Calculated properties

GeSiO4 (Cmmm), -1.2% uniaxial strain along [001] by DFT-PBEsol => strain energy per atom 2.039 meV per atom, uniaxial stress (tension positive) -6.266 GPa